We ran strained cells' levels (r2SCAN, without spin-orbit coupling) on ordered Hg<sub>0.4</sub>Cd<sub>0.4</sub>Zn<sub>0.2</sub>Te [I-4m2, tetragonal] and found that its electrons' deformation potential is 5.6 eV.
We ran strained cells' levels (r2SCAN, without spin-orbit coupling) on TlInS<sub>2</sub>-III [P6<sub>3</sub>/mmc, hexagonal] (temperature: 600, bands: hse06, carriers: electrons, doping: 19) and found that its electrons' deformation potential is 1.4 eV.
When Sr2AuSb [Fm-3m] (temperature: 300, bands: hse06, carriers: electrons, doping: 19) is calculated with strained cells' levels (r2SCAN, without spin-orbit coupling), the electrons' deformation potential is 3.0 eV.
When Cu<sub>3</sub>Hg<sub>2</sub>Ga<sub>3</sub>Si<sub>4</sub>Te<sub>16</sub> [P-4, tetragonal] (temperature: 600, bands: hse06, carriers: electrons, doping: 19) is calculated with strained cells' levels (r2SCAN, without spin-orbit coupling), the electrons' deformation potential is 3.6 eV.
When ordered TlSe<sub>0.5</sub>S<sub>0.5</sub> [P4/mbm, tetragonal] (temperature: 300, bands: hse06, carriers: electrons, doping: 19) is calculated with strained cells' levels (r2SCAN, without spin-orbit coupling), the electrons' deformation potential is 1.0 eV.
When mercury beryllium telluride (Hg<sub>2</sub>BeTe<sub>3</sub>) [Cc, monoclinic] (temperature: 900, bands: hse06, carriers: electrons, doping: 19) is calculated with strained cells' levels (r2SCAN, without spin-orbit coupling), the electrons' deformation potential is 6.0 eV.
We ran strained cells' levels (r2SCAN, without spin-orbit coupling) on lithium molybdenum oxide (LiMoO<sub>2</sub>) [P-1, triclinic] (temperature: 900, bands: hse06, carriers: electrons, doping: 19) and found that its electrons' deformation potential is 2.3 eV.
We ran strained cells' levels (r2SCAN, without spin-orbit coupling) on KTlIn<sub>2</sub>TeSe<sub>3</sub> [C2, monoclinic] (temperature: 600, bands: hse06, carriers: electrons, doping: 19) and found that its electrons' deformation potential is 1.7 eV.